Calculated properties

compound & space group & theory & average electron effective mass [m_e] \\
\hline
monoclinic Cs₂PbBe₂Se₄ & C2/m & r2SCAN+rVV10 & 0.50 \\
rhombohedral NaPbIn₂Br₆ & R3 & r2SCAN+rVV10 & 3.00 \\
trigonal RbGeVBr₆ & P312 & r2SCAN+U+rVV10 & 4.90 \\
triclinic SrCa₇Mn₆Cr₂O₂₃ & P1 & r2SCAN+U & 1.40 \\
rhombohedral K₄NdAc₃S₈ & R3̄m & r2SCAN+rVV10 & 0.68 \\
Ruddlesden–Popper SrPr₂Al₂O₇ & - & r2SCAN & 0.61 \\
monoclinic BiGaZrO₅ & C2/c & r2SCAN & 1.10 \\
tetragonal SrCu₂Se₂ & I4/mmm & r2SCAN & 0.28 \\
tetragonal LiTlCoF₆ & P4₂nm & r2SCAN+U & 0.67 \\
K2In3 & I4/mmm & r2SCAN & 0.20 \\
triclinic C₁₀H₁₀HgI₂N₄ & P1̄ & r2SCAN+rVV10 & 4.90 \\
orthorhombic bismuth zinc oxyborate (Bi₂ZnB₂O₇) & Pba2 & r2SCAN & 0.49 \\
monoclinic potassium neodymium tungstate (KNdW₂O₈) & C2/m & r2SCAN & 3.20 \\
rhombohedral Tl₃Sc₃US₈ & R3̄m & r2SCAN+rVV10 & 7.60 \\
trigonal BiGaTeO₆ & P3̄1c & r2SCAN & 0.50 \\
CuPt-ordered InGaAs₂ & R3m & r2SCAN+rVV10 & 0.03 \\